First-principles data

Within r²SCAN+rVV10, the etch step (*Si)3Si• + HBr(g) → (*Si)3SiBr + H(g) (the dangling bond taking Br from HBr) on Si(111), with one F on each top Si atom (1.15 nm² cell) is found to have a ZPE correction to the activation energy from the adsorbed state of -0.15 eV, a change in zero-point energy from the separated reactants to the transition state of -0.12 eV, a ZPE correction to the adsorption energy before reaction of 0.03 eV and a change in zero-point energy from the separated reactants to the separated products of -0.13 eV. Within DFT-PBEsol, Al at the symmetric tilt GB in hcp Ru with boundary plane (11-21) and tilt axis [1-100] (solute concentration per unit boundary area: 1.19 nm⁻²) (remark: the same calculation in r2SCAN missed its lab check) is found to have a segregation energy at the most stable site, relative to the most stable site in bulk Ru (negative = bound) of -0.60 eV. Within ωB97M-V//ωB97X-D3(BJ), gaseous GaMe(vinyl)⁻ (anion of: methyl(vinyl)gallium) is found to have a spin multiplicity of the lowest electronic state of 1. wurtzite GaN with Zn on 16.7% of the cation sites and Ti on 16.7% of the cation sites (stress-free, one quasi-random Ga32Zn8Ti8N48 cell, single domain) was studied in DFT-r2SCAN (remark: the same calculation in r2SCAN+rVV10 missed its lab check), where its piezoelectric modulus d33 equals 4.1 pm/V, its piezoelectric modulus d31 equals -1.9 pm/V, its piezoelectric modulus d15 equals -2.4 pm/V and its d33,f with in-plane substrate clamping, along c equals 2.80 pm/V. Al(CH3CH(CH2)CH3)2(N(CH3)2) adsorbed on Al/Sc-terminated Al3Sc(111) was studied in rev-vdW-DF2 (remark: this method missed its lab check), where its E_ads (negative if bound) equals -2.01 eV and its E_f (vs. Al(s), CH4(g), NH3(g), H2(g)) equals 4.72 eV. Within DFT-HSE06, Ni on N's site in free-standing monolayer h-BN (remark: the conduction band edge is a weakly bound state; such values missed their lab check) is found to have a (+/0) defect level below the bottom of the conduction band of 3.48 eV and a (0/−) defect level below the bottom of the conduction band of 0.73 eV. A native Zr interstitial (Zr_i) in monoclinic zirconia (charge +3, spin 1/2, about C1 symmetry, nucleus: Zr with 7 O at 2.01 to 2.36 Å and 1 Zr at 2.57 Å, 2.57 Å from the atom with the most spin) was studied in DD-PBE0 on HSE06 geometries (remark: not checked against measurements), where its ⁹¹Zr nuclear quadrupole coupling constant (NQCC) equals 36.9 MHz. An In atom (bonded to 5 O at 2.02 to 2.20 Å) in amorphous InGaZnO_x (In/Ga/Zn molar ratio 4/2/3) (quenched structure 1, no defects) was studied in DFT-r2SCAN (remark: such values missed their lab check, which had only other elements; a learned potential made the glass), where its C_Q (e²qQ/h) of ¹¹⁵In equals -150 MHz and its quadrupolar asymmetry parameter η_Q equals 0.60.